Computed values

Compound; Space group; Theory; Remark; Hole conductivity effective mass (directional harmonic mean) [m₀]
tetragonal BaCaZr₂O₆; #123; DFT-r2SCAN; doubtful; 1.297